Computed values

crystal	symmetry	case	functional	remark	result
pristine TiN(100)	-	reaction HfCl4 → HfCl4* (between the inhibitors) at a full inhibitor layer of butanal (bound by butanal → C4H7O* + ½ H2; 5.6 per nm²), less one molecule per cell,, in-plane cell area 1.78 nm², pressure of the gas 10 Pa	transition-state theory on rev-vdW-DF2//r2SCAN+rVV10	not checked against measurements; from a constrained structure, not a true saddle; the top may be a constrained point on the way into the layer; with estimated vibrations	common logarithm of the forward reaction rate coefficient (per second, from the adsorbed state) at 250 °C 9.8
a rearranged form of fluorinated β-Ga2O3(010), with terminal F and bridging F, after adsorbing 1.5 HF per nm²	-	1.37 nm² cell	r2SCAN+rVV10	a rebuilt layer, which a real surface needn't reach	mean net atomic charge (Bader) before modification, surface Ga that gains 1 added F neighbors 2.05 e; q_Ga from Bader analysis, averaged over surface Ga with 1 bonded added F, after modification 2.12 e; mean bond length before surface modification of the Ga–F and Ga–O backbonds that stay unbroken (surface Ga that binds 1 of the added F atoms) 1.927 angstrom; mean bond length of the unbroken Ga–F and Ga–O backbonds after surface modification (surface Ga bound to 1 of the added F atoms) 2.045 angstrom
OH-terminated amorphous TiO$_2$ (4.1 OH nm⁻²)	-	reaction C4H12NSi* + H2 → C4H13NSi + H* at a full inhibitor layer of bis(dimethylamino)dimethylsilane (bound by SiMe2(NMe2)2 + H* → SiC4H12N* + C2H7N; 2.0 per nm²), 1.46 nm² periodic slab model	r2SCAN+rVV10	one patch of a glass that a learned potential made; the saddle covers only part of the step	transition-state Bader charge of the reacting Ti atom 2.35 e; transition-state Bader charge of the reacting O atom -1.40 e; transition-state Bader charge of the reacting Si atom 3.00 e; transition-state Bader charge of the reacting N atom -1.39 e
amorphous In-Ga-Zn oxide (In:Ga:Zn = 1:3:2)	-	O atom (bonded to 3 In and 1 Zn; 3.79 Å from the defect) at interstitial H (charge -1; as a hydroxyl; nearest metals Ga at 2.4 Å, Zn at 2.5 Å, In at 3.1 Å, Ga at 3.4 Å and Zn at 3.7 Å)	r²SCAN	such values missed their lab check; a learned potential made the glass; it may ionize in a larger cell; metals trap two of the electrons, and in HSE06 such forms are almost never as stable as charge +1	nuclear quadrupole coupling constant C_Q of ¹⁷O 2.50 MHz; quadrupolar asymmetry parameter η$_Q$ 0.86
Pca2₁ Hf$_{0.75}$Zr$_{0.25}$O$_2$ with 6.25% Sc on cation sites, compensated by vacancies on 1.56% of O sites	-	zero stress, one Hf$_{23}$Zr$_7$Sc$_2$O$_{63}$ special quasirandom structure (SQS)	LDA	not checked against measurements	VRH bulk modulus 231 GPa; G$_{VRH}$ 111 GPa
reaction SnCl$_4$(PH$_3$)(g) + e⁻ → SnCl$_3$(PH$_3$)⁺(g) + Cl⁻(g) + e⁻	-	-	ωB97M-V//ωB97X-D3(BJ)	not checked against measurements	thermodynamic energy threshold E$_{thr}$ at 0 K 6.82 eV
CCCCC* → CCC* + C2* step on the Si-terminated IrSi(011) surface, indexed with b < a < c	-	-	RPBE//rev-vdW-DF2	not checked against measurements	reaction energy E$_{rxn}$, non-interacting separate adsorbates 0.49 eV
tetragonal TiAlN$_2$	I4$_1$/amd	one F atom captured by the N monovacancy	RPBE on rescaled r2SCAN geometries	not checked against measurements	common logarithm of the vacancy content per matrix atom that puts half of the F in F–vacancy complexes at 100 °C -70.6; common logarithm of the vacancy content per matrix atom that puts half of the F in F–vacancy complexes at 400 °C -39.2; common logarithm of the vacancy content per matrix atom that puts half of the F in F–vacancy complexes at 800 °C -24.7
180° domain wall on the (31-40) plane in wurtzite MgTe	-	IDB* structure, kink-kink separation 3.5 cells, kink-mediated wall motion using the existing kinks, ε$_{biax}$ = +3% (⊥ polar axis)	r2SCAN+rVV10	this method missed its lab check	excess thickness due to the domain wall 8 pm
low-density amorphous structure of InGaZnO$_4$ at 5.53 grams per cubic centimetre	-	O atom (neighbours Ga at 1.82 Å (which has 4 O), Ga at 1.86 Å (4 O), Zn at 2.02 Å (4 O); 2.41 Å from the defect) at an O vacancy (charge +2; the missing O was bonded to 3 Ga and 1 Zn; nearest metals Ga at 2.1 Å, Zn at 2.3 Å, Ga at 2.4 Å, Ga at 2.4 Å and Ga at 3.1 Å)	r²SCAN	such values missed their lab check; a learned potential made the glass	nuclear quadrupole coupling constant C_Q of ¹⁷O 5.57 MHz; quadrupolar asymmetry parameter η$_Q$ 0.58
amorphous multicomponent oxide with In, Ga and Zn cations in a mole ratio of 1:3:6	-	O atom (bonded to 1 Ga and 2 Zn; to 1 Ga and 3 Zn without the defect; 3.91 Å from the defect) at interstitial H (charge +1; as a hydroxyl; nearest metals Ga at 2.4 Å, In at 2.6 Å, In at 2.6 Å, Zn at 2.7 Å and Zn at 2.9 Å)	HSE06 on r2SCAN geometries	such values missed their lab check; a learned potential made the glass	nuclear quadrupole coupling constant C_Q of ¹⁷O 5.15 MHz
OH-terminated amorphous Ta$_2$O$_5$ (4.7 OH nm⁻²)	-	reaction C2H5O* → C2H4 + O* + H* at a full inhibitor layer of ethanol (bound by EtOH + OH* → C2H5O* + H2O; 4.7 per nm²), 1.27 nm² periodic slab model	transition-state theory on r2SCAN+rVV10	this method missed its lab check on layers' densities and losses; one patch of a glass that a learned potential made; the slab has a lower form	Arrhenius parameter E$_a$ for the forward rate constant at 250 °C 1.90 eV; log10 A$_{fwd}$ (pre-exponential in s⁻¹, T = 250 °C) 12.7; log10 of the first-order rate constant of the forward reaction in s⁻¹ at 250 °C -5.6; log10 of the reverse rate constant in s⁻¹ at 250 °C 6.3; Arrhenius activation energy for desorption of the gaseous product at 250 °C 0.26 eV; log10 of the product desorption prefactor in s⁻¹ (250 °C) 14.9
RhH* + H* → Rh* + H$_2$* on Rh(111)	-	-	harmonic transition-state theory on rev-vdW-DF2	this method missed its lab check on barriers	200 °C forward rate constant per site at unit coverages, log10(k/s⁻¹) 6.8; 300 °C forward rate constant per site at unit coverages, log10(k/s⁻¹) 8.1; 400 °C forward rate constant per site at unit coverages, log10(k/s⁻¹) 9.0; log10 of the backward rate constant in site⁻¹ s⁻¹ at 300 °C and unit coverages 12.8
the reaction CHNH* → CNH* + H* on Ru(10-11)	-	-	rev-vdW-DF2	-	carbon-hydrogen distance in the activated complex (bond being broken) 1.52 angstrom; imaginary frequency of the transition state (magnitude, rigid slab) 847 cm^-1; net Bader charge of the adsorbate at the transition state -0.67 e; change in forward activation energy on including zero-point energy -0.16 eV
first intermediate of Si-N bond cleavage by H$_3$PO$_4$ in the silicon nitride cluster model Si(NHSiH$_3$)$_2$(NH$_2$)-NHSiH$_3$ in water	-	3 further explicit waters, etchant at 1 mol/L, associative path; at this point: adduct	B3LYP-D4/C-PCM	-	d(Si–N) for the bond to the leaving group 1.782 angstrom; Si–O distance to the incoming group 1.830 angstrom; entering group–reaction centre–leaving group bond angle 94 degrees
SiO$_2$ on InGaZnO$_4$ (both amorphous, model 2)	-	O atom (bonded to 2 Ga at 1.92 to 2.06 Å, 1 Zn at 1.98 Å and 1 In at 2.22 Å; 5.9 Å into the amorphous InGaZnO4 from the interface) in a stack	PBEsol ΔSCF on HSE06 geometries	atoms' shifts narrowly missed their lab check; one small model of the interface	O 1s XPS peak shift towards higher binding energy from the average position inside the amorphous InGaZnO$_4$ 0.32 eV; initial-state O 1s core-level shift with respect to the average line position inside the a-InGaZnO$_4$ 0.39 eV; ΔBE(O 1s) from final-state screening (vs. a-InGaZnO$_4$ interior average) -0.07 eV